First-principles data

formula, symmetry, case, measured, functional, remark, result
RbNiBr3 (rubidium nickel tribromide), P63/mmc, "(10-10) facet, 12.5 Å thin film", -, optPBE-vdW, not the ground state, largest atomic spin magnetic moment 1.377 μB
pyrochlore calcium pyrotantalate, -, "substitutional C on the O site (next to 4 Ca), 1 of 28 replaced", -, DFT (r2SCAN), doubtful: two programs disagree under PBEsol, largest atomic spin magnetic moment 1.328 μB
(100) TiMnO4 surface, I-4m2, 5.6 Å thin film, -, DFT-PBEsol, -, largest atomic spin magnetic moment 2.279 μB
ilmenite-type zinc metatitanate, R-3, "substitutional Re on the Zn site, 1 of 8 replaced", -, DFT (r2SCAN), doubtful, largest atomic spin magnetic moment 1.062 μB
rhombohedral BiFeO3, R3c, -, "ordered moment = 3.8 μB (for Fe, approximate)", r²SCAN+rVV10, -, largest atomic spin magnetic moment 3.881 μB
CdI2-type vanadium dibromide, P-3m1, -, -, DFT (LDA), not the ground state, largest atomic spin magnetic moment 2.529 μB
(100) KMoPO5Cl surface, P4/nmm, 6.4 Å thin film, -, rMS-RPBEl, -, largest atomic spin magnetic moment 0.866 μB
TiVO4, Imm2, -, -, SOGGA, -, largest atomic spin magnetic moment 0.913 μB
Mn2CoGe, F-43m, "substitutional Hf on the Co site, 1 of 8 replaced", -, r²SCAN+rVV10, -, largest atomic spin magnetic moment 3.729 μB
LuVNO, P4/mmm, -, -, MS-PBEl, -, largest atomic spin magnetic moment 2.393 μB
UOSe (uranium oxide selenide), P4/nmm, -, "ordered moment = 2.2 μB (tetragonal, for U, neutron diffraction)", MS-B86bl, -, largest atomic spin magnetic moment 2.043 μB
KGdPdO3, C2/m, -, -, HSEsol, -, largest atomic spin magnetic moment 6.923 μB
NiV2F12, P-1, "sheet, 1-layer", -, r²SCAN+rVV10, -, largest atomic spin magnetic moment 1.754 μB
Fe, Fm-3m, "(001) surface, 6.8 Å film", -, vdW-DF-C09, doubtful, largest atomic spin magnetic moment 2.651 μB
PuOBr (plutonium(III) oxybromide), P4/nmm, "(100) facet, 6.1 Å thin film", -, optPBE-vdW, -, largest atomic spin magnetic moment 5.001 μB
RbMgCrBr6, -, "(11-20) film, ca. 10 Å thick", -, TM, -, largest atomic spin magnetic moment 2.897 μB
MgZn2WO6, R3, "neutral Zn vacancy (6-fold site), 40-atom cell", -, DFT-PBEsol, -, largest atomic spin magnetic moment 0.164 μB
MoInO4, I41md, -, -, hybrid DFT (HSE06), -, largest atomic spin magnetic moment 0.888 μB
(110) Y2V2O7 surface, C2/m, 5.3 Å thin film, -, PBEsol+SOC, -, largest atomic spin magnetic moment 0.903 μB; largest single-atom μ_orb (magnitude) 0.032 μB
LiLa2FeO6, R-3, -, -, AM05, not the ground state, largest atomic spin magnetic moment 2.264 μB
(100) NpPd2Ge2 surface, I4/mmm, 4.1 Å thin film, -, hybrid DFT (HSE06), doubtful: the result may have an error that comes from the set-up or the analysis, largest atomic spin magnetic moment 3.798 μB
Cs2K2OsO4, C2/m, -, -, DFT (r2SCAN), -, largest atomic spin magnetic moment 0.958 μB
(100) RaCrS2 surface, P4/nmm, 9.2 Å thin film, -, hybrid DFT (HSE06), -, largest atomic spin magnetic moment 3.578 μB
K2MoOF5, I4mm, -, -, rMGGAC, -, largest atomic spin magnetic moment 0.905 μB